Calculated properties

Calculations on Hf2ZrSe3Te3 in P3m1 with r2SCAN yield a calculated band gap of 0.0 eV.